Calculated properties

YPt2Si2 (P4/nmm), neutral Pt-on-Y antisite, 30-atom cell | r²SCAN (remark: doubtful: the average over energy may be far from the value at the Fermi level itself, and can even change the other way) | average DOS within approximately ±0.4 eV of the Fermi level: 0.373 states/eV per atom
CdCl₂ (cadmium dichloride) (No. 166), freestanding sheet, 2-layer slab | HSE06@PBE | ionization potential: 8.94 eV
Ag₂In₃MgSr₂ (No. 107) | MACE-MPA-0 (machine-learned potential) | formation energy: -0.22 eV per atom
ordered CdS₀.₆Te₀.₄(100) surface (No. 119), 4.4 Å thick film | GGA-PBE | ionization potential: 5.25 eV
ordered In₀.₅Ga₀.₅S (No. 156) | PBE+D3(BJ) | a-axis lattice constant: 3.729 Å | c: 15.75 Å | crystal density: 4.354 g/cm^3 | ⟨dNN⟩: 2.445 Å | mean layer spacing: 7.875 Å
ordered PbS₀.₈Se₀.₂(100) surface (No. 12), 18.5 Å thick film | HSE06@PBE | electron affinity (EA): 3.77 eV
Ga₃As₂Sb(100) surface (No. 119), 6.2 Å thick film | GGA-PBEsol (remark: doubtful) | electron work function: 4.73 eV
HgTe (mercury(II) telluride) (No. 216), (110) face, 11.5 Å thick film | HSEsol | computed energy band gap: 0.95 eV; vs measured: bulk HgTe (F-43m): band gap 0.0 eV (300 K)
ordered HgSe₀.₄Te₀.₆(100) surface (No. 5), 5.1 Å thick film | PET-OMat-S+D3(BJ) (machine-learned potential) (remark: doubtful: the cells may differ in a second way, such as a distortion that only some of them made, so their differences needn't come from the stated change) | specific surface energy: 0.35 J/m²
TiSnSe4 (P2/m), sheet, 1 layer | PBE+D3(BJ) | formation energy: -0.58 eV per atom
HfSTe (P3m1), neutral Te vacancy (site 4 of 4), 36-atom cell | PBE+D3(BJ) | average DOS within approximately ±0.4 eV of the Fermi level: 0.355 states/eV per atom
Sn3ZnO4 (Pmm2), sheet, 1 layer | MACE-MPA-0+D3(BJ) (machine-learned potential) | formation energy: -1.27 eV per atom